Simulation summary

* paratellurite (tellurium dioxide), sulfur on the oxygen site (S_O), in the growth environment that most promotes this defect: r2SCAN with HSE06 band edges (remark: further charges may be stable) formation energy with Fermi level in mid gap 2.20 eV
* monoclinic LaVO₄ (lanthanum vanadate) (P2₁/c, #14), missing oxygen atom (Va_O), reduced coordinates (0.39, 0.22, 0.12), position 4e: r2SCAN with HSE06 band edges (remark: further charges may be stable) zero phonon line (hole capture at charge +1) 3.35 eV, relaxation energy (hole capture at charge +1) 0.88 eV, mean phonon energy (hole capture at charge +1) 77 meV, lower bound on the Huang Rhys factor (hole capture at charge +1) 11.4, classical barrier to nonradiative capture (hole capture at charge +1) 1.72 eV, emission peak if radiative (hole capture at charge +1) 2.46 eV
* monoclinic AgCdInSe₃ (Cm, #8), cadmium on the silver site (Cd_Ag), in the growth environment that most promotes this defect: r2SCAN+rVV10 with HSE06 band edges formation energy with Fermi level in mid gap -0.07 eV
* hexagonal La2O3 (P-3m1), interstitial H next to interstitial O: PBE0 (remark: the host may rearrange around H_i–O_i(-3); H_i–O_i(-3) may not be converged) transition level above valence band (-1/-3) 4.06 eV
* tetragonal SrCuSF (P4/nmm, #129), magnesium on the copper site (Mg_Cu), in the growth environment that most promotes this defect: r2SCAN with HSE06 band edges formation energy with Fermi level in mid gap 1.91 eV
* Ca2PN3 (Cmce), (021) surface, ending in Ca over N, Ca (out of CaN), N (out of CaN), P, N and Ca, from the bulk band edges: DFT (r2SCAN) electron affinity -0.5 eV
* orthorhombic Bi₂GeO₅ (Cmc2₁, #36), native oxygen interstitial (Oᵢ): hybrid DFT (HSE06) (remark: further charges may be stable) transition level above valence band (+2/0) 0.70 eV, transition level below conduction band (+2/0) 3.09 eV, transition level above valence band (0/-2) 1.47 eV, transition level below conduction band (0/-2) 2.32 eV
* monoclinic ordered ZnSnSb₁.₅P₀.₅(001) surface (C2, #5), outermost layer half a plane of Sb, subsurface Zn, from the bulk band edges: r2SCAN+rVV10 ionization energy 4.5 eV
* bulk 2H-molybdenum disulphide, Hᵢ diffusion, -1 charge state: DFT (r2SCAN) (remark: this method missed its lab check) migration barrier (within the (0 0 1) plane) 0.29 eV
* tetragonal ordered ZnTe₀.₂Se₀.₈ (I-4m2, #119), missing selenium atom (v_Se), crystallographic site 4f, (x, y, z) = (0, 0.5, 0.65): DD-RSH-CAM (remark: further charges may be stable) transition level above valence band (+2/0) 1.39 eV, transition level below conduction band (+2/0) 1.22 eV
* Co4ZnSi3 (R3), (11-20) surface, ending in Si over CoZn and, on the other side, ending in Si over CoSi: DFT (r2SCAN) mean surface energy 2.30 J/m², mean tensile surface stress averaged over directions 2.4 N/m
* LaYNBr3 (C2/m): r2SCAN+rVV10 exfoliation energy 13.7 meV/Å², exfoliation energy 46 meV/atom, layer ionisation energy 6.20 eV, layer electron affinity 3.88 eV
* tetragonal Cu₂CdGeS₄ (copper cadmium germanium sulfide) (I-42m, #121), (103)-oriented surface, outermost layer Cu, subsurface S and, on the other side, outermost layer S, subsurface Ge: DFT (r2SCAN) mean surface energy 0.55 J/m², mean tensile surface stress averaged over directions 0.1 N/m
* orthorhombic Mg₃Nb₂O₈ (Cmce, #64), missing magnesium atom (v_Mg), reduced coordinates (0.25, 0.13, 0.25), position 8e: r2SCAN with HSE06 band edges transition level above valence band (-1/-2) 1.68 eV, transition level below conduction band (-1/-2) 4.44 eV
* PdO2 (R-3m): hybrid DFT (HSE06) calculated layer band gap 3.17 eV
* cubic Co₂MnSn(111) surface (Fm-3m, #225), outermost layer half a plane of Mn, subsurface Co: DFT (r2SCAN) outer atoms move out from slab middle (Mn) -0.17 Å
* corundum (aluminum oxide), carbon-magnesium pair (C_Al–Mg_Al): DFT (r2SCAN) (remark: C_Al–Mg_Al(-4) has rearranged away from the named sites; the host may rearrange around C_Al–Mg_Al(-4); C_Al–Mg_Al(-4) may not be converged) transition level above valence band (-2/-4) 5.59 eV
* Zr5BN4 (I4/m), (110) surface, ending in ZrN over ZrN and ZrB: DFT (r2SCAN) tensile surface stress averaged over directions 0.4 N/m
* orthorhombic Sc₃GaTe₆ (Cmc2₁, #36), nitrogen on the tellurium site (N_Te), site 8b, x/a = 0.16, y/b = 0.04, z/c = 0.3: r2SCAN+rVV10 with HSE06 band edges transition level above valence band (+1/-1) 0.29 eV, transition level below conduction band (+1/-1) 0.76 eV
* orthorhombic Er₂HfS₅ (Pnma, #62), aluminum on the hafnium site (Al_Hf): r2SCAN with HSE06 band edges (remark: further charges may be stable; 4f levels left out) transition level above valence band (+1/-1) 0.79 eV, transition level below conduction band (+1/-1) 1.28 eV
* monoclinic ordered ZnTe₀.₅S₀.₅ (Cm, #8), sulfur on the zinc site (S_Zn), position 2a, x/a = 0.23, y/b = 0, z/c = 0.75: r2SCAN with HSE06 band edges transition level above valence band (+1/0) 0.22 eV, transition level below conduction band (+1/0) 1.88 eV, transition level above valence band (0/-1) 1.12 eV, transition level below conduction band (0/-1) 0.98 eV, transition level above valence band (-1/-2) 1.14 eV, transition level below conduction band (-1/-2) 0.97 eV
* orthorhombic CaSe₂O₅ (calcium diselenite) (Pbca, #61), lanthanum on the calcium site (La_Ca), in the growth environment that most promotes this defect: r2SCAN with HSE06 band edges (remark: further charges may be stable) formation energy with Fermi level at valence band top (charge +1) -1.62 eV, formation energy with Fermi level at valence band top (charge 0) 1.11 eV, formation energy with Fermi level at valence band top (charge -1) 4.80 eV
* hexagonal KNbS₂(10-10) surface (P6₃/mmc, #194), outermost layer S, subsurface KNb: DFT (r2SCAN) outer atoms move out from slab middle (S) -0.13 Å
* orthorhombic Na₃LiP₂O₇(110) surface (C222₁, #20), outermost layer Na, subsurface O (out of LiO), Li (out of LiO), O and NaPO: DFT (r2SCAN) calculated gap at face 4.67 eV
* sigma-phase Nb₂Al(001) surface, outermost layer half a plane of Nb, subsurface Nb₆Al₅: DFT (r2SCAN) outer atoms move out from slab middle (Nb) -0.16 Å
* ScHfAu2Ga2 (P-6m2), (10-10) surface, ending in half a plane of Au over 2 Ga: DFT (r2SCAN) work function 4.4 eV
* hafnon (hafnium silicate), nitrogen-vacancy pair (N_O–v_O): hybrid DFT (HSE06) (remark: the host may rearrange around N_O–v_O(+6); N_O–v_O(+6) may not be converged) transition level above valence band (+6/+3) 0.53 eV, transition level below conduction band (+6/+3) 6.71 eV
* orthorhombic Sr₃Al₂Si₂(011) surface (Immm, #71), outermost layer half a plane of Sr, subsurface Sr and Si: DFT (r2SCAN) tensile surface stress averaged over directions 0.4 N/m
* Ca4Bi2O (I4/mmm), Ca migration by the interstitial mechanism, charge: 2, path: the easiest: r2SCAN+rVV10 on a learned potential's paths migration barrier 0.75 eV
* trigonal CaBr₂·6H₂O (P321, #150), selenium on the bromine site (Se_Br): r2SCAN+rVV10 with HSE06 band edges transition level above valence band (+1/0) 1.49 eV, transition level below conduction band (+1/0) 3.88 eV, transition level above valence band (0/-1) 2.24 eV, transition level below conduction band (0/-1) 3.13 eV
* MgBe2Te3 (Cc), Li on Be's site, site 4a at 0.5 0.24 0.99, in the growth that favours it most: r2SCAN+rVV10 with HSE06 band edges formation energy with Fermi level in mid gap -0.09 eV
* tetragonal Ag₂BeSiSe₄ (I-4, #82), missing beryllium atom (v_Be), in the growth environment that most promotes this defect: r2SCAN with HSE06 band edges (remark: further charges may be stable) formation energy with Fermi level at valence band top (charge +2) 1.91 eV, formation energy with Fermi level at valence band top (charge -2) 2.46 eV